Calculated properties

Calculations on Ni7Ir (Fm-3m) (+3% [001] uniaxial strain, lateral dimensions fixed) with PBEsol yield a net spin moment of 0.55 μB per atom.